Computed values

PBE0-D3(BJ) on r²SCAN+rVV10 geometries run on SiO2 in non-crystalline form, one Ne atom, passing through a ring of 9 Si and 9 O at one periodic cell's bottleneck, centred 2.62 Å from the nearest atom of the undisturbed structure, closest contact 2.69 Å between Ne of the gas and O of the glass (remark: not checked against measurements; a learned potential made the glass) finished: barrier to permeation (highest point of the easiest path through the glass, relative to the free gas) = 0.02 eV, barrier to diffusion (highest point of the easiest path through the glass, relative to the lowest site) = 0.08 eV